Li2HfO3 (lithium metahafnate) in C2/c, #15; DFT-r2SCAN; bulk modulus 115 GPa
WO3 in P31m; DFT-r2SCAN; bulk modulus 133 GPa; vs experimental value: WO3 (P21/c): bulk modulus 27 GPa
Al2TeO6 in P42/mnm; DFT-r2SCAN; bulk modulus 228 GPa
Ta2FeCoSb2 in P-4m2, #115; DFT-r2SCAN; bulk modulus 180 GPa
InAlN2 in Pna21, #33; DFT-r2SCAN; bulk modulus 174 GPa
Tl2Ge2O7 in P21/c; DFT-r2SCAN; bulk modulus 108 GPa
Co23B6 in Fm-3m, #225; DFT-r2SCAN; bulk modulus 232 GPa
TaOs4Al3 in Im-3m, #229; DFT-r2SCAN; bulk modulus 271 GPa
Sr4PbTi3O12 in Cm, #8; DFT-r2SCAN; bulk modulus 144 GPa
BiScHf2O8 in P2, #3; DFT-PBEsol; bulk modulus 143 GPa
HfZrSi in Fmmm, #69; DFT-r2SCAN; bulk modulus 140 GPa
Sc2InSbTe2 in P-4m2; DFT-PBEsol; bulk modulus 68 GPa
Sc5Ti6B10C6 in P-3m1; r2SCAN+rVV10; bulk modulus 222 GPa
Hf6BeGe2 in P-62m, #189; DFT-r2SCAN; bulk modulus 131 GPa
Ca4SnSb3 in P3m1, #156; DFT-r2SCAN; bulk modulus 37 GPa
Ti4Ta9V5Ge6C12 in P3m1, #156; DFT-r2SCAN; bulk modulus 217 GPa
Sc6CuSn2 in P-62m, #189; r2SCAN+rVV10; bulk modulus 76 GPa
Ta5CoSi2 in I4/mcm; DFT-r2SCAN; bulk modulus 214 GPa
La5Si3Br in P63/mcm, #193; r2SCAN+rVV10; bulk modulus 60 GPa
V2CoOs in P4/mmm, #123; DFT-r2SCAN; bulk modulus 256 GPa
Pa2SnO2 in I4/mmm, #139; DFT-r2SCAN; bulk modulus 115 GPa
Hf6PtAlSb in P-6, #174; DFT-r2SCAN; bulk modulus 134 GPa
YGa2 in P6/mmm; DFT-r2SCAN; bulk modulus 82 GPa
La2MoN3 in Immm, #71; DFT-r2SCAN; bulk modulus 154 GPa
Ti5Si4 in Pnma, #62; DFT-r2SCAN; bulk modulus 150 GPa
Ti9Re7Ni2 in P-31m; DFT-r2SCAN; bulk modulus 223 GPa
Ta2Cr3Ge in Cmcm, #63; DFT-r2SCAN; bulk modulus 247 GPa
Ti5SnN in C2/m, #12; DFT-r2SCAN; bulk modulus 136 GPa
Y5C2Te3 in P-6m2, #187; r2SCAN+rVV10; bulk modulus 88 GPa
BiGaGe6O16 in Pmmn, #59; DFT-r2SCAN; bulk modulus 226 GPa
Ta2W2Re in I4/mmm, #139; DFT-r2SCAN; bulk modulus 288 GPa
Ni2TaAl in Fm-3m; DFT-r2SCAN; bulk modulus 211 GPa